compound & system & theory & remark & electronic adsorption energy ΔE$_{ads}$, exothermic negative [eV] \\
\hline
MeNH2 adsorbed on Si(111), with one H on each top Si atom & coverage 0.87 per nm², intact & RPBE-D3//r2SCAN+rVV10 & not checked against measurements & -0.19 \\